Simulation summary

Rb<sub>2</sub>NaHoF<sub>6</sub> in I4/m, no. 87 by r2SCAN => largest spin moment on one atom 3.889 μB
Sr<sub>6</sub>NbO<sub>8</sub> in I4/mmm, no. 139 by PBEsol+DMFT => largest lasting moment of a d shell in the paramagnet 0.859 μB, largest instantaneous moment of a d shell 1.469 μB
N4 Nb1 Ti1 W2 in Amm2, substitutional C on the N site (next to 2 Nb, 1 Ti and 3 W), 1 in 12 by PBEsol => density of states within about 0.4 eV of the Fermi level 0.190 states/eV per atom
Mo<sub>2</sub>V<sub>2</sub>S<sub>7</sub>Se in P3m1, no. 156, chromium on the molybdenum site (site 1 of 2), 1 in 6 by rVV10 => density of states within about 0.4 eV of the Fermi level 0.255 states/eV per atom, spin polarisation near the Fermi level -32.21 %, net spin moment of the cell 5.152 μB, largest spin moment on one atom 0.779 μB
In2SiS5 in P1 by HSE06 => volume 28.2 Å³ per atom
La<sub>4</sub>Pd<sub>2</sub>Sn<sub>5</sub>(110) surface in C2/m, no. 12, 8.6 Å film by PBEsol => work function 3.83 eV
MgNbRuAl(110) surface in F-43m, no. 216, 13.3 Å film by HISS (remark: doubtful) => work function 4.34 eV
Rh<sub>6</sub>Al<sub>2</sub>B(111) surface in Fm-3m, no. 225, 13.5 Å film by r2SCAN+SOC => computed band gap 0.00 eV
LiSnAs(10-11) surface in R-3m, no. 166, 7.2 Å film by LDA (remark: doubtful: it includes the strain energy of another functional's geometry) => surface energy 0.55 J/m²
YSc<sub>2</sub>S<sub>3</sub>(11-20) surface in P-3m1, no. 164, 3.7 Å film by HSE06 => density of states within about 0.2 eV of the Fermi level 0.686 states/eV per atom
Sc<sub>2</sub>Ga<sub>3</sub>AlN<sub>6</sub>(100) surface in C2/m, no. 12, 13.6 Å film by HSE06 => ionization energy 4.66 eV
Mg<sub>2</sub>GeSiO<sub>6</sub>(010) surface in P2<sub>1</sub>/c, no. 14, 7.6 Å film by PBEsol => ionization energy 6.45 eV
K<sub>2</sub>PdS<sub>2</sub>, (100)-oriented slab, about 9 Å thick, with Rb for the outermost K by r2SCAN => density of states within about 0.2 eV of the Fermi level 0.196 states/eV per atom
Cu<sub>3</sub>Sc<sub>3</sub>SiSe<sub>8</sub> in P-4, no. 81 by r2SCAN => formation energy -1.01 eV per atom
InGa<sub>4</sub>PSb<sub>4</sub>(11-20) surface in R3m, no. 160, 4.3 Å film by PBEsol => computed band gap 1.12 eV
ScMnGe in P4/nmm, no. 129 by LDA+SOC => density of states within about 0.4 eV of the Fermi level 0.876 states/eV per atom, largest spin moment on one atom 1.932 μB, largest orbital moment on one atom, in size 0.018 μB